Calculated properties

When YLuTa2N4O2 in Fmm2 (on the lattice of LaLuTa2N4O2) is calculated with LC-ωPBE, the computed electronic band gap is 6.72 eV.

We ran M08-SO on triclinic C20H10N4O2 in P-1 and found that its computed minimum direct energy gap is 4.185 eV.